DFT results

Task: estimate the HSE06 result for the N_O-Mg_Zr complex in monoclinic O2Zr in No. 14 (charge +2, spin 1/2, on the O site with 3 Zr at a mean 2.09 Å, about C1 symmetry, nucleus: Zr with 7 O at 2.05 to 2.29 Å, 3.09 Å from the atom with the most spin) (remark: the isotropic part is numerically unsure by about 3 MHz; the isotropic part lacks core polarization).
Answer: A(⁹¹Zr) principal value (smallest in magnitude) -12.1 MHz, intermediate-magnitude principal value of the ⁹¹Zr hyperfine tensor -12.3 MHz and largest-magnitude principal value of the ⁹¹Zr hyperfine tensor -21.3 MHz

Q: What does HSE06 give for the V_Zr-W_Hf complex in ordered Hf0.5Zr0.5O2 in No. 7 (polar orthorhombic phase, Hf and Zr in alternate (001) planes, charge -3, spin 1/2, about C1 symmetry, nucleus: Zr with 7 O at 2.04 to 2.25 Å, 3.47 Å from the atom with the most spin) (remark: hardly checked against measurements for such a metal; the isotropic part is numerically unsure by about 3 MHz; the isotropic part lacks core polarization)?
A: The A(⁹¹Zr) principal value (smallest in magnitude) is -11.8 MHz, the intermediate-magnitude principal value of the ⁹¹Zr hyperfine tensor is -12.7 MHz and the largest-magnitude principal value of the ⁹¹Zr hyperfine tensor is -14.3 MHz.